Simulation summary

| compound | symmetry | functional | result | lab value |
|---|---|---|---|---|
| Nb4VO12 | P1 | r2SCAN+U shifted to the HSE06 gap | zero-frequency electronic refractive index 2.22; ε_inf 4.92; n(589 nm) 2.29; Δn(λ → ∞) 0.120; Δn(589 nm) 0.133; Vd 22 | - |
| K2ZnSnF6 | R-3 | r2SCAN shifted to the HSE06 gap | zero-frequency electronic refractive index 1.63; ε_inf 2.67; n(589 nm) 1.67; Δn(λ → ∞) 0.001; Δn(589 nm) 0.007; Vd 25 | - |
| Sr2MnTeO6 | I4/m | r2SCAN+U shifted to the HSE06 gap | zero-frequency electronic refractive index 1.97; ε_inf 3.87; n(589 nm) 2.02; Δn(λ → ∞) 0.034; Δn(589 nm) 0.038; direct absorption onset at α = 1 μm⁻¹ 3.37 eV | - |
| Ca3LaBi3 | P213 | r2SCAN+rVV10 shifted to the HSE06 gap | zero-frequency electronic refractive index 3.66; ε_inf 13.4; n(589 nm) 4.18; direct absorption onset at α = 1 μm⁻¹ 1.13 eV; calculated offset of the absorption onset above the band gap 0.07 eV; direct absorption onset at α = 10 μm⁻¹ 1.57 eV | - |
| SrMgSi | P63/mmc | r2SCAN shifted to the HSE06 gap | zero-frequency electronic refractive index 3.98; ε_inf 15.9; n(589 nm) 3.44; Δn(λ → ∞) 0.413; Δn(589 nm) 1.619; direct absorption onset at α = 1 μm⁻¹ 0.82 eV | - |
| LiFeBr3 | Ama2 | r2SCAN+U+rVV10 shifted to the HSE06 gap | zero-frequency electronic refractive index 1.93; ε_inf 3.74; n(589 nm) 1.99; Δn(λ → ∞) 0.025; Δn(589 nm) 0.028; Vd 24 | - |
| Na2Ca3Si3O10 | C2/c | r2SCAN shifted to the HSE06 gap | zero-frequency electronic refractive index 1.61; ε_inf 2.58; n(589 nm) 1.62; Δn(λ → ∞) 0.013; Δn(589 nm) 0.014; Vd 65 | - |
| Cs2Ca2US6 | C2/m | r2SCAN+rVV10 shifted to the HSE06 gap | zero-frequency electronic refractive index 2.12; ε_inf 4.51; n(589 nm) 2.27; Δn(λ → ∞) 0.080; Δn(589 nm) 0.122; direct absorption onset at α = 1 μm⁻¹ 2.92 eV | - |
| Cs2LaYSe4 | P2/m | r2SCAN+rVV10 shifted to the HSE06 gap | zero-frequency electronic refractive index 2.25; ε_inf 5.08; n(589 nm) 2.40; Δn(λ → ∞) 0.078; Δn(589 nm) 0.109; direct absorption onset at α = 1 μm⁻¹ 3.10 eV | - |
| PdP2O6 | Pmna | r2SCAN shifted to the HSE06 gap | zero-frequency electronic refractive index 1.70; ε_inf 2.87; n(589 nm) 1.72; Δn(λ → ∞) 0.110; Δn(589 nm) 0.122; Vd 44 | - |
| NaCaPuF6 | P3 | r2SCAN shifted to the HSE06 gap | zero-frequency electronic refractive index 1.53; ε_inf 2.34; n(589 nm) 1.54; Δn(λ → ∞) 0.013; Δn(589 nm) 0.013; Vd 83 | - |
| In4AtBr3 | Cmmm | r2SCAN+rVV10 shifted to the HSE06 gap | zero-frequency electronic refractive index 2.64; ε_inf 6.99; n(589 nm) 3.01; Δn(λ → ∞) 0.017; Δn(589 nm) 0.036; direct absorption onset at α = 1 μm⁻¹ 1.44 eV | - |
| BYNO | Pn-3 | r2SCAN shifted to the HSE06 gap | zero-frequency electronic refractive index 2.05; ε_inf 4.21; n(589 nm) 2.10; Vd 31; direct absorption onset at α = 1 μm⁻¹ 4.77 eV; calculated offset of the absorption onset above the band gap 0.26 eV | - |
| KPb2SbCl8 | P2/m | r2SCAN shifted to the HSE06 gap with spin–orbit coupling | zero-frequency electronic refractive index 2.04; ε_inf 4.18; n(589 nm) 2.17; Δn(λ → ∞) 0.058; Δn(589 nm) 0.072; Vd 9.6 | - |
| C7H14NNaO9P2 | P-1 | r2SCAN+rVV10 shifted to the HSE06 gap | zero-frequency electronic refractive index 1.64; ε_inf 2.71; n(589 nm) 1.67; Δn(λ → ∞) 0.145; Δn(589 nm) 0.164; Vd 36 | - |
| Na2Fe3Cl8 | R-3 | r2SCAN+U shifted to the HSE06 gap | zero-frequency electronic refractive index 1.75; ε_inf 3.05; n(589 nm) 1.78; Δn(λ → ∞) 0.023; Δn(589 nm) 0.026; Vd 35 | - |
| AuIn5Se8 | C2 | r2SCAN+rVV10 shifted to the HSE06 gap | zero-frequency electronic refractive index 2.84; ε_inf 8.06; n(589 nm) 3.15; Δn(λ → ∞) 0.083; Δn(589 nm) 0.083; direct absorption onset at α = 1 μm⁻¹ 0.86 eV | - |
| CoInGa2O6 | C2/c | r2SCAN+U shifted to the HSE06 gap | zero-frequency electronic refractive index 2.00; ε_inf 4.02; n(589 nm) 2.08; Δn(λ → ∞) 0.202; Δn(589 nm) 0.259; Vd 14 | - |
| PtRhF6 | C2 | r2SCAN shifted to the HSE06 gap | zero-frequency electronic refractive index 2.17; ε_inf 4.69; n(589 nm) 2.46; Δn(λ → ∞) 0.283; Δn(589 nm) 0.590; direct absorption onset at α = 1 μm⁻¹ 2.41 eV | - |
| RbMgUBr6 | P-31c | r2SCAN+U shifted to the HSE06 gap | zero-frequency electronic refractive index 1.74; ε_inf 3.02; n(589 nm) 1.79; Δn(λ → ∞) 0.031; Δn(589 nm) 0.040; Vd 17 | - |
| C18H18Bi2Br6S4 | P-1 | r2SCAN shifted to the HSE06 gap with spin–orbit coupling | zero-frequency electronic refractive index 2.15; ε_inf 4.63; n(589 nm) 2.40; Δn(λ → ∞) 0.385; Δn(589 nm) 0.558; direct absorption onset at α = 1 μm⁻¹ 2.39 eV | - |
| K3TlCo2F9 | P-3m1 | r2SCAN+U shifted to the HSE06 gap | zero-frequency electronic refractive index 1.71; ε_inf 2.93; n(589 nm) 1.77; Δn(λ → ∞) 0.072; Δn(589 nm) 0.064; direct absorption onset at α = 1 μm⁻¹ 1.32 eV | - |
| Ag2S | P4/nmm | r2SCAN shifted to the HSE06 gap | zero-frequency electronic refractive index 2.67; ε_inf 7.12; n(589 nm) 3.05; Δn(λ → ∞) 0.272; Δn(589 nm) 0.536; direct absorption onset at α = 1 μm⁻¹ 2.33 eV | Ag2S (P21/c): refractive index 3.55 (at 589 nm, only one index listed) |
| BaFe(PO4)F2 | P21/c | r2SCAN+U shifted to the HSE06 gap | zero-frequency electronic refractive index 1.73; ε_inf 3.00; n(589 nm) 1.77; Δn(λ → ∞) 0.085; Δn(589 nm) 0.105; Vd 28 | - |